Simulation summary

LC-ωPBE-D3(BJ)/SMD//B3LYP-D4 predicts that the formation of SiH2(OOH)(GeH3) and GeH4 from H2O2 and SiH2(GeH3)2 in aqueous solution (undissociated molecules at 1 mol/L in pure water, no explicit solvent) (remark: checked against only a few measurements) has a change in Gibbs energy on reaction at 25 °C of -31.4 kJ mol⁻¹. r2SCAN+rVV10 predicts that Me2O adsorbed on hydroxylated α-Al2O3(0001), with 15.3 bridging OH per nm² (coverage 0.73 per nm², intact) (remark: not checked against measurements) has an adsorption energy (negative if bound) of -0.52 eV. r2SCAN+rVV10 with HSE06 band edges gives a substitutional C impurity at the Bi site in rhombohedral Bi2Te3 (remark: this method missed its lab check on levels) a zero-phonon line for hole capture in charge state -1 of 0.67 eV. r2SCAN-D4//ωB97X-D3(BJ) gives dissociative attachment (e + CdO → Cd + O⁻, gas phase) (remark: not checked against measurements; the neutral has a lower form) a thermochemical threshold at 0 K of -0.40 eV. RPBE predicts that a substitutional O impurity at the C site in cubic TaC (remark: not checked against measurements) has a relaxation volume of 2.0 Å^3, a rate of change of formation energy with (001) in-plane biaxial tensile strain of -63 meV/% and a slope of defect formation energy vs. axial tensile strain, uniaxial stress in the [100] direction of -27 meV/%. DFT (PBEsol) predicts that Mg-doped monoclinic Hf0.5Zr0.5O2 (P21/c) with Mg on 3.12% of cation sites and charge-compensating vacancies on 1.56% of O sites (clamped to the polar phase's (111) plane at -1% biaxial strain, in its own lowest orientation, one quasi-random Zr16Hf15MgO63 cell) (remark: not checked against measurements; the monoclinic phase is strongly distorted) has a total energy difference with respect to the Pca2_1 ferroelectric film of 22.0 meV per formula unit. rev-vdW-DF2 predicts that subsurface C interstitial at the Si-terminated IrSi(011) surface (axes b < a < c, 1.3 C atoms/nm², most stable site 2.15 to 4.3 Å deep) (remark: a whole plane shifted sideways, so it may depend on the slab's size) has a C vib. freq. (fixed host, min. of 3 modes) of 385 cm⁻¹, a middle of the three vibrational frequencies of C (host atoms fixed) of 515 cm⁻¹ and a highest of the three C normal-mode frequencies in a rigid host of 791 cm⁻¹. TASK on r2SCAN geometries gives SnO2 (P42/mnm) doped on the Sn site at an atomic ratio Ge/(Ge+Sn) of 6.25% (1.7×10²¹ cm⁻³) (periodic array of neutral dopants, at the undoped r2SCAN lattice, no spin-orbit coupling) (remark: not checked against measurements) a host-band free-carrier density normalised to the dopant density of 0.00. RPBE//r2SCAN+rVV10 predicts that the removal of one surface atom as CuBr(g) on initially bare Cu(100), after adsorbing 15.8 Br per nm² (1.01 nm² cell) (remark: not checked against measurements; a rebuilt layer, which a real surface needn't reach; an upper bound) has an E_removal (easiest site found, any ligands from the surface) of 1.20 eV. r2SCAN+rVV10 predicts that a surface Si atom (bonded to 4 Ni and Si, and to C of the adsorbate; 0.2 Å above the adsorbate-free surface's top heavy atom; one of 2 alike) beside intact adsorbed NiCp2 on bare (010) surface of NiSi (space group Pnma, b < a and b < c) (coverage 0.89 per nm²) (remark: the thin slab distorts; the surface is metastable, as it has a lower form; partly dissociated, with a bond stretched by over 18%) has a shortest Si-Ni bond distance of 2.31 angstrom, a longest Si–Ni bond of 2.46 angstrom, a length of the Si–Si bond of 2.47 angstrom and a Si–C(ads) bond length of 1.96 angstrom. a mean-field microkinetic model on RPBE//rev-vdW-DF2 (worse than guessing on published processes) gives thermal ALD of Ru on Ru(0001) from Ru(CH2CHCHCH2)(CO)3, then NH3 (doses: 10 Pa for 2 s then 100 Pa for 10 s, with 5 s purges) (remark: this model missed its lab check; the precursor already loosens a ligand as it lands; the model has no sink for the precursor's carbon, so any that stays limits growth; no growth of Ru, with solid C favoured; that may be false, as this functional puts deposition too far uphill) a net Ru GPC at 100 °C of 0.00 atoms/nm², a net Ru GPC at 200 °C of 0.00 atoms/nm², a net Ru GPC at 300 °C of 0.00 atoms/nm² and a net Ru GPC at 400 °C of 0.00 atoms/nm². LC-ωPBE-D3(BJ)/SMD//B3LYP-D4 predicts that Si-N bond breaking by H2O (H3PO4-assisted, aqueous, Si3N4 cluster model Si(NH2)F2-NHSiH3) (3 further explicit waters, etchant at 1 mol/L, associative path) (remark: this method missed its lab check) has a Gibbs free energy of intermediate 7 (adduct) relative to the separated reactants at 25 °C of -64.3 kJ mol⁻¹, a Gibbs energy of the eighth transition state relative to the separated reactants (Si-N breaks, 25 °C) of -10.8 kJ/mol and a Gibbs energy ΔG of the post-reactive complex relative to the reactants at infinite separation (25 °C) of -66.8 kJ mol⁻¹.